Formula; Space group; Functional; Remark; Top optical phonon [cm-1]
Al2InBP4; P3m1, no. 156; DFT (r2SCAN); without LO-TO splitting; 705